Simulation summary

Sr₂TeSe [R3̄m] (temp. 600 K) was studied in r2SCAN+rVV10, where its lattice contribution to the thermal conductivity along a within one grain of size 100 nm equals 2.8 W/m-K, its κ_L ∥ b (within one 100 nm grain) equals 2.8 W/m-K and its lattice thermal conductivity along the c axis within a single 100 nm grain equals 3.1 W/m-K.
Within r2SCAN, GaO [Imm2] (temp. 600 K) is found to have a lattice contribution to the thermal conductivity along a within one grain of size 100 nm of 12 W/m-K, a κ_L ∥ b (within one 100 nm grain) of 6.5 W/m-K and a lattice thermal conductivity along the c axis within a single 100 nm grain of 9.3 W/m-K.
Zn₃TeS₂ [Cc] (temp. 600 K) was studied in r2SCAN, where its lattice contribution to the thermal conductivity along a within one grain of size 100 nm equals 3.2 W/m-K, its κ_L ∥ b (within one 100 nm grain) equals 2.8 W/m-K and its lattice thermal conductivity along the c axis within a single 100 nm grain equals 3.1 W/m-K.
ScRa₂O₃F [I4mm] (temp. 600 K) was studied in r2SCAN, where its lattice contribution to the thermal conductivity along a within one grain of size 100 nm equals 2.1 W/m-K, its κ_L ∥ b (within one 100 nm grain) equals 2.1 W/m-K and its lattice thermal conductivity along the c axis within a single 100 nm grain equals 0.96 W/m-K.
Ca₂SiSe₄ [Ama2] (temp. 300 K) was studied in r2SCAN+rVV10, where its lattice contribution to the thermal conductivity along a within one grain of size 100 nm equals 0.46 W/m-K, its κ_L ∥ b (within one 100 nm grain) equals 0.49 W/m-K and its lattice thermal conductivity along the c axis within a single 100 nm grain equals 0.55 W/m-K.
W₂Te₃Se [Pm] (temp. 600 K) was studied in r2SCAN+rVV10 (remark: metallic, and in good metals electrons carry most of the heat; the lattice part leaves out scattering by electrons, so may be too high), where its lattice contribution to the thermal conductivity along a within one grain of size 100 nm equals 4.8 W/m-K, its κ_L ∥ b (within one 100 nm grain) equals 3.4 W/m-K and its lattice thermal conductivity along the c axis within a single 100 nm grain equals 0.24 W/m-K.
Ba3CaSe4 [Cmmm] (at 300 K) was studied in r2SCAN+rVV10, where its lattice contribution to the thermal conductivity along a within one grain of size 100 nm equals 2.2 W/m-K, its κ_L ∥ b (within one 100 nm grain) equals 1.9 W/m-K and its lattice thermal conductivity along the c axis within a single 100 nm grain equals 2.5 W/m-K.
VMg₂O₃ [P3̄m1] (temp. 300 K) was studied in r2SCAN+U, where its lattice contribution to the thermal conductivity along a within one grain of size 100 nm equals 24 W/m-K, its κ_L ∥ b (within one 100 nm grain) equals 24 W/m-K and its lattice thermal conductivity along the c axis within a single 100 nm grain equals 13 W/m-K.
Within r2SCAN, Zn3CrN4 [Pmn21] (at 300 K) is found to have a lattice contribution to the thermal conductivity along a within one grain of size 100 nm of 8.9 W/m-K, a κ_L ∥ b (within one 100 nm grain) of 8.0 W/m-K and a lattice thermal conductivity along the c axis within a single 100 nm grain of 10 W/m-K.
Within r2SCAN+U, LiMnPO4 [Cmcm] (at 300 K) is found to have a lattice contribution to the thermal conductivity along a within one grain of size 100 nm of 5.0 W/m-K, a κ_L ∥ b (within one 100 nm grain) of 3.8 W/m-K and a lattice thermal conductivity along the c axis within a single 100 nm grain of 4.9 W/m-K.
Y3AlO6 [Cmc21] (at 300 K) was studied in r2SCAN, where its lattice contribution to the thermal conductivity along a within one grain of size 100 nm equals 3.5 W/m-K, its κ_L ∥ b (within one 100 nm grain) equals 2.9 W/m-K and its lattice thermal conductivity along the c axis within a single 100 nm grain equals 4.5 W/m-K.
Al4(P2S6)3 [C2] (at 300 K) was studied in r2SCAN+rVV10, where its lattice contribution to the thermal conductivity along a within one grain of size 100 nm equals 4.4 W/m-K, its κ_L ∥ b (within one 100 nm grain) equals 4.6 W/m-K and its lattice thermal conductivity along the c axis within a single 100 nm grain equals 1.4 W/m-K.